First-principles data

| Compound | Space group | Case | lab value | Functional | Result |
|---|---|---|---|---|---|
| AgBe3AlO5 | P-3m1 | temperature: 300 | - | r2SCAN | lattice thermal conductivity along c at 300 K by the Boltzmann equation in r2SCAN 15.46 W/(m K) |
| CdTe | - | temperature: 300 | thermal conductivity = 6.28 W/(m K) | r2SCAN+rVV10 | lattice thermal conductivity along c at 300 K by the Boltzmann equation in r2SCAN 5.58 W/(m K) |
| Y3GaTe6 | Cmc21 | temperature: 300 | - | r2SCAN | lattice thermal conductivity along c at 300 K by the Boltzmann equation in r2SCAN 1.55 W/(m K) |
| GePN3 | Cc | temperature: 300 | - | r2SCAN | lattice thermal conductivity along c at 300 K by the Boltzmann equation in r2SCAN 59.80 W/(m K) |
| CuPt3BS5 | P2221 | temperature: 300 | - | r2SCAN | lattice thermal conductivity along c at 300 K by the Boltzmann equation in r2SCAN 23.25 W/(m K) |
| GaGeAs | P3m1 | temperature: 300 | - | r2SCAN+rVV10 | lattice thermal conductivity along c at 300 K by the Boltzmann equation in r2SCAN 37.85 W/(m K) |
| CuAu-ordered Ga0.5Al0.5As | P-4m2 | temperature: 300 | Ga0.5Al0.5As (alloy, F-43m): thermal conductivity = 11 W/(m K) (alloy) | r2SCAN | lattice thermal conductivity along c at 300 K by the Boltzmann equation in r2SCAN 38.94 W/(m K) |
| Cu2AuTaTe4 | P-42m | temperature: 300 | - | r2SCAN+rVV10 | lattice thermal conductivity along c at 300 K by the Boltzmann equation in r2SCAN 3.01 W/(m K) |
| ZnGa2SnP4 | I-4 | temperature: 300 | - | r2SCAN | lattice thermal conductivity along c at 300 K by the Boltzmann equation in r2SCAN 46.89 W/(m K) |
| AlS | P2/m | temperature: 300 | - | r2SCAN | lattice thermal conductivity along c at 300 K by the Boltzmann equation in r2SCAN 5.19 W/(m K) |
| Cs2Pb2O3 | I213 | temperature: 300 | - | r2SCAN | lattice thermal conductivity along c at 300 K by the Boltzmann equation in r2SCAN 0.79 W/(m K) |
| Cu2ZnGe5P8 | C2 | temperature: 300 | - | r2SCAN+rVV10 | lattice thermal conductivity along c at 300 K by the Boltzmann equation in r2SCAN 37.41 W/(m K); rise in the lattice thermal conductivity in r2SCAN with dispersion forces at 300 K with one isotope of each element 8.9 % |